Simulation summary

| crystal | system | functional | remark | result |
|---|---|---|---|---|
| free-standing (110) slab of monoclinic (P21/c) HfO2 with 8 cation layers | NH3 coverage of 3 per 38 Å² on each side | one-shot HSE06 on r2SCAN+rVV10 orbitals and geometries | not checked against measurements | surface formation energy (mean of both faces, relative to the crystal and free NH3 at 0 K) 0.34 J/m^2; E − E_ref (ref.: bulk monoclinic P21/c with isolated NH3 at 0 K) 101.7 meV per cation; adsorption energy per NH3 relative to the bare film (negative if favorable) -0.923 eV |
| gas-phase reaction MoO2(tBu-amd)2 + H2 → MoO2H(tBu-amd) + HtBu-amd | tBu-amd: N,N'-di-tert-butylacetamidinato | PBE0-D3(BJ) | - | transition-state imaginary wavenumber (magnitude) 1008 cm⁻¹; breaking H-H bond length in the transition state 0.948 Å; d(Mo-N) of the breaking bond in the transition state 2.443 Å; d(N-H) of the forming bond in the transition state 1.336 Å; d(Mo-H) of the forming bond in the transition state 1.977 Å |
| an In vacancy near the interface of amorphous Al2O3 on amorphous In3GaZn2O8 | 2.3 Å into the amorphous In3GaZn2O8 from interface 1 | HISS | one site in one model; includes a wider rearrangement of the stack; the same calculation in HSE06 missed its lab check | thermodynamic transition level ε(0/-1) relative to the valence band maximum of amorphous In3GaZn2O8 2.09 eV |
| the gas-phase dissociative ionization e⁻ + MoO2Cl2(py) → MoOCl2(py)⁺ + O + 2 e⁻ | py: pyridine | B2GP-PLYP-D3(BJ)//ωB97X-D3(BJ) | not checked against measurements | thermochemical threshold at 0 K 12.75 eV |
| gas-phase ligand exchange Ru(EtCp)(dmpd) + Al(CH3)3 → Ru(EtCp)(CH3) + Al(dmpd)(CH3)2 | dmpd: 2,4-dimethylpentadienyl | ωB97M-V//ωB97X-D3(BJ) | - | Eckart tunneling coefficient of the highest-lying transition state at 100 °C 1; Eckart tunneling coefficient of the highest-lying transition state at 200 °C 1; Eckart tunneling coefficient of the highest-lying transition state at 300 °C 1; Eckart tunneling coefficient of the highest-lying transition state at 400 °C 1 |
| transition state of the gas-phase reaction Al(CH3CH(CH3)O)(CH3)2 + SiH3NHSiH3 → Al(CH3CH(CH3)O)(N(SiH3)2)(CH3) + CH4 | singlet path; second reactant: a molecular model of an imide bridge; surface modeled: silicon nitride | ωB97X-D3(BJ) | - | Al···C separation in the bond undergoing cleavage 2.11 Å; Mayer bond order of the breaking Al–C bond 0.69; H···N separation in the bond undergoing cleavage 1.29 Å; Mayer bond order of the breaking H–N bond 0.37; Al-N distance (forming bond) 1.95 Å; Mayer bond order of the forming Al-N bond 0.57 |
| the reaction cyclo[C(CHC)CCHCHCH]* → cyclo[C(CHC)CCCHCH]* + H* on Ru(0001) | - | harmonic transition-state theory on RPBE//rev-vdW-DF2 | - | log10(k_1/s⁻¹), forward step, T = 200 °C 6.7; log10(k_1/s⁻¹), forward step, T = 300 °C 7.8; log10(k_1/s⁻¹), forward step, T = 400 °C 8.5; common logarithm of the rate constant of the back reaction in s⁻¹ per site, at 300 °C and unit coverages 7.9 |
| gas-phase dissociative ionization e⁻ + TeHEt → TeH⁺ + C2H5 + 2 e⁻ | - | PBE0-D3(BJ)//ωB97X-D3(BJ) | not checked against measurements | thermochemical threshold at 0 K 11.16 eV |